Computed values

rev-vdW-DF2 predicts that CH3C(CH)CH* on Al/Cu-terminated θ-CuAl2(101) (remark: the surface itself rearranges) has a shortest bond from adsorbate C to surface Al of 2.00 Å, a shortest bond from adsorbate C to surface Cu of 2.10 Å, a C-H bond length within the adsorbate of 1.10 Å and a longest C-C bond length within the adsorbate of 1.51 Å.